{"formula": "(10-11)-oriented rhombohedral AgAu3Bi2 surface", "sg": "R-3m, #166", "xc": "r2SCAN+rVV10", "surface energy σ [J m-2]": 0.95}
{"formula": "AsS3", "sg": "I213", "case": "(321) surface", "xc": "r2SCAN+rVV10", "remark": "perhaps lowered by a distortion", "surface energy σ [J m-2]": 0.40}
{"formula": "Hf2Zr4AgHg", "sg": "Pmmm", "case": "(111) surface", "xc": "r2SCAN+rVV10", "surface energy σ [J m-2]": 2.04}
{"formula": "FeNb2O3", "sg": "P4/mmm", "case": "(210) surface", "xc": "GGA-PBEsol", "surface energy σ [J m-2]": 1.70}
{"formula": "sperrylite (PtAs2)", "case": "(201) surface plane", "xc": "r²SCAN", "remark": "may be polar", "surface energy σ [J m-2]": 1.53}
{"formula": "CoAl7O12", "sg": "R-3", "case": "(10-11) surface, no spin", "xc": "r²SCAN", "surface energy σ [J m-2]": 1.97}
{"formula": "Ge7PoO16", "sg": "P2", "case": "(11-1) surface", "xc": "r²SCAN", "surface energy σ [J m-2]": 0.46}
{"formula": "tetragonal SrCa4O4(O2)", "sg": "I4/mmm, #139", "case": "(110) surface plane", "xc": "r²SCAN", "surface energy σ [J m-2]": 0.70}
{"formula": "InTh5Te4", "sg": "P2/m", "case": "(11-5) surface", "xc": "r2SCAN+rVV10", "surface energy σ [J m-2]": 1.07}
{"formula": "NiPd3Be4", "sg": "P4/mmm", "case": "(103) surface, no spin", "xc": "r²SCAN", "surface energy σ [J m-2]": 2.03}
{"formula": "(311)-oriented Heusler Ru2VGa surface", "xc": "r2SCAN+rVV10", "surface energy σ [J m-2]": 3.43}
{"formula": "(0001)-oriented rhombohedral Hf2GeTe2 surface", "sg": "R-3m, #166", "xc": "r²SCAN", "surface energy σ [J m-2]": 0.06}
{"formula": "(100)-oriented cubic Mo6Ni16Si7 surface", "sg": "Fm-3m, #225", "case": "no spin", "xc": "r²SCAN", "surface energy σ [J m-2]": 2.47}
{"formula": "(11-1)-oriented monoclinic Cd15Zn16HfSiTe31 surface", "sg": "Cm, #8", "xc": "r²SCAN", "surface energy σ [J m-2]": 0.28}
{"formula": "iridarsenite (IrAs2)", "case": "(100) surface plane", "xc": "r2SCAN+rVV10", "surface energy σ [J m-2]": 1.48}
{"formula": "(001)-oriented monoclinic InSnF7 surface", "sg": "P2_1, #4", "xc": "r2SCAN+rVV10", "surface energy σ [J m-2]": 0.29}
{"formula": "Hf2Co", "sg": "Fd-3m", "case": "(111) surface, no spin", "xc": "r²SCAN", "remark": "perhaps lowered by a distortion", "surface energy σ [J m-2]": 2.01}
{"formula": "(111)-oriented cubic KLiBaCaH6 surface", "sg": "F-43m, #216", "xc": "r²SCAN", "remark": "may be polar", "surface energy σ [J m-2]": 0.53}
{"formula": "(11-26)-oriented rhombohedral BeSnO3 surface", "sg": "R-3c, #167", "xc": "r²SCAN", "surface energy σ [J m-2]": 1.62}
{"formula": "(121)-oriented orthorhombic Mg5Sc2O8 surface", "sg": "Immm, #71", "xc": "r²SCAN", "surface energy σ [J m-2]": 1.32}
{"formula": "(321)-oriented tetragonal Zn5In4Ga4S17 surface", "sg": "I-4, #82", "xc": "r2SCAN+rVV10", "surface energy σ [J m-2]": 0.73}
{"formula": "(0001)-oriented rhombohedral Zr4C2ON surface", "sg": "R-3m, #166", "xc": "r²SCAN", "surface energy σ [J m-2]": 1.30}
{"formula": "(10-12)-oriented hexagonal Lu2ReRu3 surface", "sg": "P6_3/mmc, #194", "xc": "r²SCAN", "surface energy σ [J m-2]": 2.19}
{"formula": "(10-14)-oriented rhombohedral CaPbS2 surface", "sg": "R-3m, #166", "xc": "r2SCAN+rVV10", "surface energy σ [J m-2]": 0.49}